Calculated properties

| compound | space group | method | result | experiment |
|---|---|---|---|---|
| O7 Pt2 Sc2 | Fd-3m | r2SCAN | ρ 8.20 g/cm³; energy relative to competing phases -57 meV per atom; atomization energy per atom 5.72 eV atom⁻¹ | - |
| B6 Mo1 Nb1 Ti1 | Cm | r2SCAN | ρ 6.32 g/cm³; energy relative to competing phases 54 meV per atom; atomization energy per atom 6.70 eV atom⁻¹; DOS(EF) 0.34 per eV per atom | - |
| orthorhombic SiS2 | - | r2SCAN | ρ 1.92 g/cm³; energy relative to competing phases -440 meV per atom; atomization energy per atom 4.28 eV atom⁻¹ | density 2020 kg/m³, or 2.02 g/cm³ (298 K), cohesive energy 4.21 eV per atom (heats of formation) |
| Cl2 N1 Sc2 | R-3m | rev-vdW-DF2 | ρ 3.41 g/cm³; energy relative to competing phases -48 meV per atom; DOS(EF) 0.29 per eV per atom | - |
| Cs1 P2 Pd2 | I4/mmm | r²SCAN+rVV10 | ρ 5.73 g/cm³; energy relative to competing phases 65 meV per atom; atomization energy per atom 3.87 eV atom⁻¹; DOS(EF) 0.43 per eV per atom | - |
| P1 S4 Y1 | C2/m | r²SCAN+rVV10 | ρ 2.77 g/cm³; atomization energy per atom 4.52 eV atom⁻¹ | - |
| Rb3GaAs2 | Ibam | r2SCAN | ρ 3.78 g/cm³; energy relative to competing phases 5 meV per atom; atomization energy per atom 2.37 eV atom⁻¹ | - |
| Po | Pm-3m | r²SCAN+rVV10 | ρ 9.51 g/cm³; energy relative to competing phases 24 meV per atom; atomization energy per atom 2.44 eV atom⁻¹; DOS(EF) 0.56 per eV per atom | density 9320 kg/m³, or 9.32 g/cm³ (α-Po, 298 K), cohesive energy 144 kJ/mol (atomization enthalpy) |